Computed values

According to r²SCAN+SOC, BaCaF2(10-10) surface (R-3m) (d_slab = 3.8 Å) has a calculated VBM–CBM gap of 0.0 eV. According to PBEsol+DMFT, FeCoGa(1 0 0) surface (I4mm) (d_slab = 4.3 Å) has a calculated VBM–CBM gap of 0.0 eV. According to HSE12s, the (10-10) surface of TlNO2 (P3121) (11.1 Å film) has a calculated VBM–CBM gap of 3.5 eV. According to HISS, the (001) surface of RbBS3 (P21/c) (5.6 Å film) has a calculated VBM–CBM gap of 3.8 eV.